Simulation summary

## V₂MoCrN₄ (P6̄m2)
PBEsol results
density of states within about 0.2 eV of the Fermi energy: 0.479 states/eV per atom
VRH shear modulus G: 250.9 GPa
aggregate Young's modulus Y (VRH): 611.9 GPa
C11: 644.6 GPa
C12: 177.9 GPa
C13: 203.3 GPa

## Cd₃Sn₂Se₂Te₃ (C2/m)
r2SCAN results
density of states within about 0.2 eV of the Fermi energy: 0.079 states/eV per atom

## Pr₂O₃ (P3̄m1), under biaxial strain of -3.6% in the (112̄0) plane
PBEsol results
density of states within about 0.2 eV of the Fermi energy: 2.185 states/eV per atom
degree of spin polarisation around EF: 100 %
largest single-site spin moment (m_max): 1.853 μ_B
E_strained − E_unstrained: 22.13 meV/atom
direction-averaged in-plane stress σip (positive for tension): -6.986 GPa

## SnSi₃ (P4̄m2), in the GeSi₃ lattice
SCAN+rVV10 results
density of states within about 0.2 eV of the Fermi energy: 0.030 states/eV per atom

## Mo₃NbCN₃ (Amm2), in the Zr₃NbCN₃ lattice
TM results
density of states within about 0.2 eV of the Fermi energy: 0.703 states/eV per atom

## La2Ni2Au (Cmmm)
PBEsol results
density of states within about 0.2 eV of the Fermi energy: 0.760 states/eV per atom

## V₂PdAg (P4/mmm)
PBEsol results
density of states within about 0.2 eV of the Fermi energy: 1.036 states/eV per atom
mean Fermi velocity ⟨vF⟩: 2.944 10⁵ m/s
VRH shear modulus G: 82.52 GPa
aggregate Young's modulus Y (VRH): 216.7 GPa
C11: 249.3 GPa
C12: 196.6 GPa

## Pd₃TeSe₅ (R3)
HSE06+D3(BJ) results
density of states within about 0.2 eV of the Fermi energy: 0.293 states/eV per atom